First-principles data

## HgAg2GeSe3Te(0 1 0) surface (Cm, monoclinic), 4.2 Å slab
GGA-PBEsol results
calculated smallest direct gap: 1.611 eV